| formula | symmetry | system | method | remark | result |
|---|---|---|---|---|---|
| (2×1)-reconstructed Si(100) surface with each dimer atom capped by a single H | - | etch step (*Si)2(*SiH)Si• + CF4(g) → (*Si)2(*SiH)SiF + CF3(g) (the dangling bond taking F from CF4), 1.18 nm² supercell | HSE06-D3(BJ)//r²SCAN+rVV10 with a CCSD(T) cluster correction | not checked against measurements | binding energy of the reactant to the surface (negative if bound) -0.14 eV; ΔE (separated reactants → separated products) -0.23 eV; energy of the adsorbed products relative to the separated reactants -0.35 eV; E_des of the gaseous product 0.13 eV |
| gaseous Zn(O2CH) | - | name: (formato)zinc | G0W0@ωB97X-D3(BJ)//ωB97X-D3(BJ) | not checked against measurements | binding energy of occupied level 1 counted down from the HOMO, degenerate levels counted once 8.5 eV; binding energy of occupied level 2 counted down from the HOMO, degenerate levels counted once 11.1 eV; binding energy of occupied level 3 counted down from the HOMO, degenerate levels counted once 11.4 eV; binding energy of occupied level 4 counted down from the HOMO, degenerate levels counted once 11.5 eV; binding energy of occupied level 5 counted down from the HOMO, degenerate levels counted once 12.3 eV; binding energy of occupied level 6 counted down from the HOMO, degenerate levels counted once 12.9 eV |
| CuAu-type GaInAs2 | - | pair made of a zinc atom occupying a gallium lattice site and the hydrogen interstitial, layer-by-layer In/Ga ordering on (001) in place of the nearly random real alloy, charge q = 0, Cs-symmetric | RPBE at r²SCAN's lattice | - | H-As bond distance at the defect in the 64-site cell with one k-point 1.541 Å |
| aqueous reaction H2O2 + Si(OH)3(Si(OH)3) → H2O + Si(OH)3(OSi(OH)3) | - | un-ionized molecules at 1 M in pure water, without explicit solvation | ωB97M-V/C-PCM//B3LYP-D4 | checked against only a few measurements | ΔG of reaction (25 °C) -591.5 kJ/mol |
| clean Ti(0001) single-crystal surface | - | ordered monolayer of the phosphonic acid C18H39O3P (R-PO(OH)2 → RPO3H* + ½ H2, R = octadecyl), 1-molecule cell, 4.49 molecules/nm² | rev-vdW-DF2 | not checked against measurements; r2SCAN+rVV10's magnetism here may be an artefact | work function of the bare surface 4.59 eV |
| amorphous InGaZnO4 with a low mass density of 5.53 g cm⁻³ | - | O atom (neighbours Ga at 1.83 Å (which has 4 O), In at 2.16 Å (5 O), In at 2.33 Å (6 O), In at 2.44 Å (5 O); 3.4 Å from the defect) at an O vacancy with one H 2.1 Å away (charge 0; as H on metal; the missing O was bonded to 2 In and 1 Zn; the metals nearest to the vacant site are In at 2.1 Å, In at 2.1 Å, Zn at 2.4 Å, Zn at 3.6 Å and Zn at 3.6 Å) | LAK on r²SCAN geometries | a learned potential made the glass; the structure isn't a minimum in HSE06; it may ionize in a larger cell; this form is never the stable one in HSE06 | s-channel spin population in the atom's projector augmented-wave sphere 0.005 electrons; α minus β p-electron population in the atom's PAW sphere 0.031 electrons |
| CH2NH* on Al-terminated D0₂₃ (tI16) ZrAl3(110) | - | - | detailed balance with unit sticking on optB88-vdW//rev-vdW-DF2 | the same calculation in rev-vdW-DF2 missed its lab check on binding energies | log10 k_des(200 °C) in s⁻¹ -1.1; log10 k_des(300 °C) in s⁻¹ 2.2; log10 k_des(400 °C) in s⁻¹ 4.4 |
| HCHO* → CH2* + O* on Ru(0001) precovered with 5.9 CH3/nm² | - | 1.02 nm² surface supercell | harmonic transition-state theory on rev-vdW-DF2 | this method missed its lab check on clean surfaces' barriers; any barrier to entering the layer is left out | decadic logarithm of the reactive sticking coefficient at 300 °C in the absence of blocking by the layer -1.6 |
| gas-phase dissociative ionization e⁻ + ScCl2(NHtBu) → ScCl2 + NHtBu⁺ (rearranged) + 2 e⁻ | - | - | r²SCAN-D4//ωB97X-D3(BJ) | not checked against measurements | reaction threshold energy from thermochemistry at 0 K 9.16 eV |
| AlN (P63mc) with Ga on 2.78% of the Al sites (1.3×10²¹ cm⁻³) | - | periodic array of neutral dopants, at the undoped r2SCAN lattice, no spin-orbit coupling | TASK on r²SCAN geometries | not checked against measurements | dopant-induced VB edge shift (host-core reference) 0.016 eV; unfolded spectral weight of the valence band maximum 99 %; VBM weight on Ga 1.1 %; ΔE_CBM (doped minus undoped, host cores aligned) -0.090 eV; retained spectral weight at the conduction band minimum (CBM) 98 %; projection of the CBM state onto Ga 4.9 % |
| Co segregated to the coincidence interface between Ir(111) and N-terminated wurtzite AlN(000-1) | - | Γ = 1/0.77 atoms/nm², 4:3 interface supercell, twisted by 30°, AlN lattice strained 1% and 1% | RPBE | the same calculation in r2SCAN missed its lab check; an idealized interface, with no sites tried inside the AlN; the fracture surfaces are metastable; includes a transfer of charge that parted faces wouldn't have | Rice-Wang change in cleavage work per impurity atom (negative when embrittling), impurity left on the AlN side of the cleaved interface -0.52 eV |
| alpha-GaN | - | pair made of a fluorine atom occupying a nitrogen lattice site and an iron atom occupying a gallium lattice site, charge +2, spin 5/2, about Cs symmetry, nucleus: Ga with 4 N at 1.93 to 1.97 Å, 3.1 Å from the atom with the most spin, mean of 2 alike | PBEsol on HSE06 geometries | - | nuclear quadrupole coupling constant (NQCC) of gallium-69 11.1 MHz; Voronoi spin population of the atom 0.015 electrons |
| AlTiN2 | I41/amd | I at a vacancy trap on the Al sublattice, I next to 6 N and 1 Ti, one Ti atom moved from its own site to a site of Al | r²SCAN | - | energy quantum of the softest of the three localised iodine vibrations with the host held fixed 20 meV; ħω_2 of I in the frozen host (ω_1 ≤ ω_2 ≤ ω_3) 27 meV; highest vibrational mode energy ħω of I (host atoms fixed) 29 meV |
| polar orthorhombic (Pca21) Hf0.5Zr0.5O2 with Ca on 3.12% of the cation sites and Ta on 6.25% of the cation sites | - | stress-free, one quasi-random Zr15Hf14Ta2CaO64 cell, single domain, axis 1 the long one and 3 along the polarization as counted from fluorite | r²SCAN | not checked against measurements | piezoelectric constant e33 -1.33 C/m²; piezoelectric constant e31 -1.97 C/m²; piezoelectric constant e32 -1.65 C/m²; piezoelectric constant e15 -0.28 C/m²; piezoelectric constant e24 0.73 C/m² |
| In replacing Zn at the 180° (21-30) DW in wurtzite-phase ZnO | - | kinked IDB*, kink spacing 2½ cells, migrating by kink motion, charge state +1, one defect per 89 Å² of wall | PBEsol on r²SCAN+rVV10 geometries | not checked against measurements; uncorrected for its images' field, which can attract the wall | E_bind (defect–wall, positive when attractive) 0.026 eV; energy difference between the two domains (absolute value) 0.000 eV |
| the product complex of the gas-phase ligand exchange HfH3F + SiH4 → HfH4 + SiH3F | - | singlet | ωB97M-V//ωB97X-D3(BJ) | not checked against measurements | enthalpy at 298 K with respect to the infinitely separated reactants 78.6 kJ/mol |